First-principles data

Q: What does r2SCAN+U give for MgCo4(P2O7)4 (P1)?
A: The Pugh ratio (K/G) is 1.68, the speed of longitudinal sound waves is 5.71 km s⁻¹, the transverse sound velocity is 3.29 km s⁻¹, the average speed of sound is 3.65 km s⁻¹, the Debye characteristic temperature is 472 K and the minimal lattice thermal conductivity (k_min) is 1.3 W/m·K.

Q: What does r2SCAN+U+rVV10 give for C10H16CoO10 (P-1)?
A: The bulk modulus B0 is 24 GPa.